Calculated properties

[SnF2(OH)2(H2O)2] in aqueous solution, octahedrally coordinated, singlet spin state
functional: ωB97M-V/SMD//B3LYP-D4 with no outer waters
lowest Wiberg bond order from Sn to F: 0.48
highest Wiberg bond order from Sn to F: 0.49
lowest Wiberg bond order from Sn to hydroxide: 0.62
highest Wiberg bond order from Sn to hydroxide: 0.64
lowest Wiberg bond order from Sn to water: 0.29
highest Wiberg bond order from Sn to water: 0.30